rev-vdW-DF2 gives SiI₃CH₂CHCH₂ adsorbed on NiSi(111) exposing both Ni and Si atoms a smallest bond length between C of the adsorbate and Si of the surface of 1.93 Å, a r(C–C) within the adsorbate of 1.54 Å, a C–Si bond length in the adsorbate of 1.90 Å and a longest Si–I bond in the adsorbed species of 2.48 Å.
rev-vdW-DF2 predicts that CH3NCH adsorbed on Si-terminated C54-TiSi2(111) has a smallest bond length between C of the adsorbate and Si of the surface of 1.81 Å, a smallest bond length between C of the adsorbate and Ti of the surface of 2.33 Å, a smallest bond length between N of the adsorbate and Si of the surface of 1.85 Å, a smallest bond length between N of the adsorbate and Ti of the surface of 2.30 Å, a C–H bond length in the adsorbate of 1.10 Å and a longest C–N bond in the adsorbed species of 1.47 Å.